Simulation summary

AM05 predicts that TaNb₂Ru₆Pt₃ intermetallic (No. 12) (remark: doubtful: it includes the strain energy of another functional's geometry) has a ΔH_mix relative to NbRu₂Pt (P4/mmm) and TaRu₂Pt (P4/mmm) of 0.049 meV per atom.